Ag_Cd (site 4 of 4) in ordered Cd0.8Zn0.2S0.8Se0.2 [Imm2, no. 44] (on 1 of 12 sublattice sites) was studied in PET-OMAD-S+D3(BJ) (machine-learned potential), where its substitution energy equals 1.77 eV.

Sn_Ga (site 2 of 2) in Ga3Al2B3P8 [P222, no. 16] (on 1 of 6 sublattice sites) was studied in PBEsol, where its substitution energy equals 1.65 eV.

Within PET-OMat-S+D3(BJ) (machine-learned potential), Y_Sc in ScGaAlN3 [Cmc21, no. 36] (on 1 of 4 sublattice sites) is found to have a substitution energy of 0.69 eV.

Within PET-OMat-S (machine-learned potential), Bi substituting for Sb in Sr2ScSbO6 [C2/m] (1 in 4) is found to have a substitution energy of 2.82 eV.